Calculated properties

When LuCs3F6 in P21/c is calculated with DFT-r2SCAN, the magnetic moment is 0.00 μB per atom.

When RbXeF5 in Imm2 is calculated with DFT-r2SCAN, the magnetic moment is 0.00 μB per atom.

When Mn4Y2O7 in C2/m is calculated with r2SCAN+U, the magnetic moment is 0.00 μB per atom.

We ran r2SCAN+U on KNaO in P4/nmm and found that its magnetic moment is 0.00 μB per atom.

When TiFe2Ge2 in I4/mmm is calculated with DFT-r2SCAN, the magnetic moment is 1.12 μB per atom.

We ran r2SCAN+rVV10 on AuCs3F6 in I4/m and found that its magnetic moment is 0.00 μB per atom.

When KMnScF6 in P4/nmm is calculated with r2SCAN+U (remark: the magnetic order is undecided), the magnetic moment is 0.56 μB per atom.

We ran DFT-HSE06 on ReHgCl6 in R3 and found that its magnetic moment is 0.00 μB per atom.

We ran DFT-r2SCAN on ordered BSe0.2S0.8 in R-3m and found that its magnetic moment is 0.00 μB per atom.

We ran r2SCAN+rVV10 on CuYOSe in R-3m and found that its magnetic moment is 0.00 μB per atom.

We ran r2SCAN+rVV10 on NbRbCl3 in P63/mmc and found that its magnetic moment is 0.00 μB per atom.

We ran rev-vdW-DF2 on GaAsTe in Pmc21 and found that its magnetic moment is 0.00 μB per atom.

When OsCoW4 in I422 is calculated with DFT-r2SCAN, the magnetic moment is 0.00 μB per atom.

We ran DFT-r2SCAN on SnTa5Si2 in Fmmm and found that its magnetic moment is 0.00 μB per atom.

We ran r2SCAN+rVV10 on SnCs2SiI6 in I4/m and found that its magnetic moment is 0.00 μB per atom.

We ran r2SCAN+rVV10 on tetragonal SnPbF4 and found that its magnetic moment is 0.00 μB per atom.